compound & case & theory & remark & result \\
\hline
amorphous indium zinc oxide with an atomic In:Zn ratio of 5:1 & In atom (bonded to 6 O; 2.72 Å from the defect) at interstitial H (charge -1; as a hydroxyl; nearest metals Zn at 2.5 Å, Zn at 2.6 Å, In at 2.7 Å, In at 2.7 Å and In at 2.8 Å) & HSE06 on r²SCAN geometries & such values missed their lab check, which had only other elements; a learned potential made the glass; it may ionize in a larger cell; metals trap two of the electrons, and in HSE06 such forms are almost never as stable as charge +1 & ¹¹⁵In nuclear quadrupole coupling constant (C_Q) 149 MHz \\
glassy In$_2$O$_3$ & In atom (bonded to 5 O; 2.66 Å from the defect) at interstitial H (charge -1; as a hydroxyl; nearest metals In at 2.3 Å, In at 2.6 Å, In at 2.7 Å, In at 2.9 Å and In at 3.0 Å) & LAK on r²SCAN geometries & such values missed their lab check, which had only other elements; a learned potential made the glass; metals trap two of the electrons, and in HSE06 such forms are almost never as stable as charge +1; includes a lasting rearrangement of the glass & ¹¹⁵In nuclear quadrupole coupling constant (C_Q) -259 MHz \\
amorphous indium gallium oxide with an atomic In:Ga ratio of 1:2 & In atom (bonded to 6 O; 3.75 Å from the defect) at an O vacancy (charge +2; the missing O was bonded to 2 In and 1 Ga; nearest metals Ga at 2.2 Å, In at 2.5 Å, Ga at 2.5 Å, In at 2.9 Å and In at 3.5 Å) & DFT (r2SCAN) & such values missed their lab check, which had only other elements; a learned potential made the glass & ¹¹⁵In nuclear quadrupole coupling constant (C_Q) 188 MHz; quadrupole asymmetry parameter η 0.28 \\
amorphous indium gallium oxide with an atomic In:Ga ratio of 2:1 & In atom (bonded to 5 O; 2.98 Å from the defect) at an O vacancy holding two H (charge +2; as one H on metal and a hydroxyl; the missing O was bonded to 1 In and 2 Ga; nearest metals Ga at 2.0 Å, Ga at 2.1 Å, In at 2.4 Å, In at 3.0 Å and Ga at 3.7 Å) & DFT (r2SCAN) & such values missed their lab check, which had only other elements; a learned potential made the glass & ¹¹⁵In nuclear quadrupole coupling constant (C_Q) -257 MHz; quadrupole asymmetry parameter η 0.85 \\
amorphous InGaZnO4 of low density (5.24 g/cm³) & In atom (bonded to 5 O; 3.56 Å from the defect) at an O vacancy with one H 4.2 Å away (charge -1; as H on metal; the missing O was bonded to 2 In and 1 Zn; the metals nearest to the vacant site are In at 1.6 Å, In at 1.8 Å, Zn at 2.2 Å, Zn at 2.6 Å and In at 3.4 Å) & HSE06 on r²SCAN geometries & such values missed their lab check, which had only other elements; a learned potential made the glass; metals trap two of the electrons, and in HSE06 such forms are almost never as stable as charge +1 & ¹¹⁵In nuclear quadrupole coupling constant (C_Q) -420 MHz \\
amorphous indium zinc oxide with an atomic In:Zn ratio of 1:2 & In atom (bonded to 5 O; to 6 O without the defect; 2.62 Å from the defect) at an O vacancy with two H 4.1 and 4.2 Å away (charge 0; as two H on metals; the missing O was bonded to 4 In; the metals nearest to the vacant site are In at 2.3 Å, In at 2.6 Å, In at 2.6 Å, In at 2.8 Å and Zn at 3.0 Å) & HSE06 on r²SCAN geometries & such values missed their lab check, which had only other elements; a learned potential made the glass & ¹¹⁵In nuclear quadrupole coupling constant (C_Q) 374 MHz \\
amorphous In-Zn oxide (In:Zn = 2:1) & In atom (bonded to 6 O; 3.72 Å from the defect) at interstitial H (charge -1; as H on metal; nearest metals Zn at 1.6 Å, Zn at 2.4 Å, In at 2.7 Å, In at 3.3 Å and In at 3.4 Å) & LAK on r²SCAN geometries & such values missed their lab check, which had only other elements; a learned potential made the glass; usually not the lowest form at this charge & ¹¹⁵In nuclear quadrupole coupling constant (C_Q) -164 MHz \\
amorphous indium gallium zinc oxide with an atomic ratio of In:Ga:Zn = 10:1:1 & In atom (bonded to 5 O; 2.85 Å from the defect) at interstitial H (charge -1; as H on metal; nearest metals Zn at 1.8 Å, In at 1.9 Å, In at 2.9 Å, In at 3.3 Å and In at 3.4 Å) & LAK on r²SCAN geometries & such values missed their lab check, which had only other elements; a learned potential made the glass; the structure isn't a minimum in HSE06; usually not the lowest form at this charge & ¹¹⁵In nuclear quadrupole coupling constant (C_Q) -170 MHz \\
amorphous indium gallium zinc oxide with an atomic ratio of In:Ga:Zn = 3:1:1 & In atom (bonded to 5 O and 1 H; to 6 O without the defect; 2.04 Å from the defect) at an O vacancy holding one H (charge +1; as H on metal; the missing O was bonded to 4 In; nearest metals In at 2.1 Å, In at 2.2 Å, In at 2.6 Å, In at 2.6 Å and In at 3.7 Å) & DFT (r2SCAN) & such values missed their lab check, which had only other elements; a learned potential made the glass & ¹¹⁵In nuclear quadrupole coupling constant (C_Q) 156 MHz; quadrupole asymmetry parameter η 0.14 \\
amorphous indium gallium zinc oxide with an atomic ratio of In:Ga:Zn = 1:2:1 & In atom (bonded to 6 O; 3.96 Å from the defect) at interstitial H (charge -1; as H on metal; nearest metals Ga at 1.6 Å, Ga at 1.8 Å, Ga at 2.8 Å, In at 3.0 Å and Ga at 3.2 Å) & HSE06 on r²SCAN geometries & such values missed their lab check, which had only other elements; a learned potential made the glass; usually not the lowest form at this charge & ¹¹⁵In nuclear quadrupole coupling constant (C_Q) -193 MHz \\
amorphous indium zinc oxide with an atomic In:Zn ratio of 1:5 & In atom (bonded to 5 O; to 6 O without the defect; 2.29 Å from the defect) at an O vacancy (charge 0; the missing O was bonded to 2 In and 2 Zn; nearest metals Zn at 1.7 Å, In at 1.9 Å, In at 2.3 Å, Zn at 2.3 Å and Zn at 2.9 Å) & HSE06 on r²SCAN geometries & such values missed their lab check, which had only other elements; a learned potential made the glass; it may ionize in a larger cell & ¹¹⁵In nuclear quadrupole coupling constant (C_Q) 155 MHz \\
amorphous indium gallium zinc oxide with an atomic ratio of In:Ga:Zn = 2:3:1 & In atom (bonded to 4 O and 1 H; to 5 O without the defect; 1.93 Å from the defect) at an O vacancy holding two H (charge +2; as one H on metal and a hydroxyl; the missing O was bonded to 1 In and 2 Ga; nearest metals Ga at 1.9 Å, In at 1.9 Å, Ga at 3.1 Å, Ga at 3.2 Å and Ga at 3.6 Å) & DFT (r2SCAN) & such values missed their lab check, which had only other elements; a learned potential made the glass; includes a lasting rearrangement of the glass & ¹¹⁵In nuclear quadrupole coupling constant (C_Q) 220 MHz; quadrupole asymmetry parameter η 0.51 \\
amorphous indium gallium oxide with an atomic In:Ga ratio of 3:1 & In atom (bonded to 4 O; 3.88 Å from the defect) at interstitial H (charge +1; as a hydroxyl; nearest metals Ga at 2.5 Å, In at 2.6 Å, In at 2.9 Å, In at 3.0 Å and In at 3.1 Å) & HSE06 on r²SCAN geometries & such values missed their lab check, which had only other elements; a learned potential made the glass & ¹¹⁵In nuclear quadrupole coupling constant (C_Q) -262 MHz \\
amorphous In-Ga-Zn oxide (In:Ga:Zn = 3:2:1) & In atom (bonded to 5 O; 3.75 Å from the defect) at an O vacancy holding two H (charge +2; as one H on metal and a hydroxyl; the missing O was bonded to 3 In and 1 Ga; nearest metals In at 2.1 Å, In at 2.2 Å, Ga at 2.4 Å, In at 2.4 Å and Ga at 3.7 Å) & LAK on r²SCAN geometries & such values missed their lab check, which had only other elements; a learned potential made the glass & ¹¹⁵In nuclear quadrupole coupling constant (C_Q) 230 MHz \\
amorphous indium gallium oxide with an atomic In:Ga ratio of 1:1 & In atom (with a share of the trapped electrons; neighbours O at 2.09, 2.11 and 2.14 Å; nearest metal In at 2.76 Å; 1.99 Å from the defect) at an O vacancy with one H 3.4 Å away (charge -1; as H on metal; the missing O was bonded to 3 In and 1 Ga; the metals nearest to the vacant site are In at 1.5 Å, In at 2.0 Å, Ga at 2.2 Å, In at 3.3 Å and Ga at 3.6 Å) & HSE06 on r²SCAN geometries & such values missed their lab check, which had only other elements; a learned potential made the glass; metals trap two of the electrons, and in HSE06 such forms are almost never as stable as charge +1; the sign means little, as η is near 1 & ¹¹⁵In nuclear quadrupole coupling constant (C_Q) 137 MHz; quadrupole asymmetry parameter η 0.99 \\
amorphous indium gallium zinc oxide with an atomic ratio of In:Ga:Zn = 1:4:1 & In atom (with a share of the trapped electrons; neighbours O at 2.23, 2.33, 2.41 and 2.53 Å; nearest metal Ga at 3.05 Å; 3.9 Å from the defect) at interstitial H (charge -1; as a hydroxyl; nearest metals Ga at 2.3 Å, Ga at 2.5 Å, Ga at 2.5 Å, Ga at 2.6 Å and Ga at 2.7 Å) & HSE06 on r²SCAN geometries & such values missed their lab check, which had only other elements; a learned potential made the glass; it may ionize in a larger cell; metals trap two of the electrons, and in HSE06 such forms are almost never as stable as charge +1 & ¹¹⁵In nuclear quadrupole coupling constant (C_Q) -237 MHz; quadrupole asymmetry parameter η 0.29 \\
amorphous indium gallium zinc oxide with an atomic ratio of In:Ga:Zn = 2:1:3 & In atom (bonded to 5 O; 3.34 Å from the defect) at interstitial H (charge -1; as H on metal; nearest metals Zn at 1.7 Å, Ga at 1.8 Å, In at 2.6 Å, Ga at 3.0 Å and Zn at 3.0 Å) & HSE06 on r²SCAN geometries & such values missed their lab check, which had only other elements; a learned potential made the glass; usually not the lowest form at this charge & ¹¹⁵In nuclear quadrupole coupling constant (C_Q) 230 MHz \\
amorphous indium gallium zinc oxide with an atomic ratio of In:Ga:Zn = 5:1:6 & In atom (bonded to 6 O at 2.09 to 2.32 Å), defect-free, quenched sample 6 & DFT (r2SCAN) & such values missed their lab check, which had only other elements; a learned potential made the glass & ¹¹⁵In nuclear quadrupole coupling constant (C_Q) -153 MHz; quadrupole asymmetry parameter η 0.73 \\
amorphous indium gallium zinc oxide with an atomic ratio of In:Ga:Zn = 4:2:3 & In atom (bonded to 5 O; 3.20 Å from the defect) at an O vacancy with one H 3.7 Å away (charge -1; as H on metal; the missing O was bonded to 1 In, 1 Ga and 2 Zn; the metals nearest to the vacant site are Zn at 1.6 Å, In at 2.0 Å, In at 2.2 Å, Zn at 2.3 Å and Ga at 3.0 Å) & LAK on r²SCAN geometries & such values missed their lab check, which had only other elements; a learned potential made the glass; it may ionize in a larger cell; metals trap two of the electrons, and in HSE06 such forms are almost never as stable as charge +1 & ¹¹⁵In nuclear quadrupole coupling constant (C_Q) 153 MHz \\
amorphous In-Zn oxide (In:Zn = 1:1) & In atom (bonded to 5 O; 3.83 Å from the defect) at an O vacancy holding one H (charge +1; as H on metal; the missing O was bonded to 1 In and 2 Zn; nearest metals Zn at 1.8 Å, Zn at 1.9 Å, In at 2.4 Å, In at 3.4 Å and Zn at 3.5 Å) & HSE06 on r²SCAN geometries & such values missed their lab check, which had only other elements; a learned potential made the glass & ¹¹⁵In nuclear quadrupole coupling constant (C_Q) 183 MHz \\
amorphous indium gallium zinc oxide with an atomic ratio of In:Ga:Zn = 3:1:2 & In atom (bonded to 5 O; 3.41 Å from the defect) at an O vacancy (charge +2; the missing O was bonded to 1 In, 1 Ga and 1 Zn; nearest metals Zn at 1.8 Å, Ga at 2.0 Å, In at 2.6 Å, In at 3.3 Å and In at 3.4 Å) & DFT (r2SCAN) & such values missed their lab check, which had only other elements; a learned potential made the glass; the structure isn't a minimum in HSE06 & ¹¹⁵In nuclear quadrupole coupling constant (C_Q) -163 MHz; quadrupole asymmetry parameter η 0.65 \\
amorphous indium gallium oxide with an atomic In:Ga ratio of 1:5 & In atom (bonded to 5 O; 3.49 Å from the defect) at interstitial H (charge -1; as H on metal; nearest metals Ga at 1.5 Å, Ga at 3.0 Å, Ga at 3.0 Å, Ga at 3.2 Å and Ga at 3.3 Å) & HSE06 on r²SCAN geometries & such values missed their lab check, which had only other elements; a learned potential made the glass; usually not the lowest form at this charge; the sign means little, as η is near 1 & ¹¹⁵In nuclear quadrupole coupling constant (C_Q) 227 MHz \\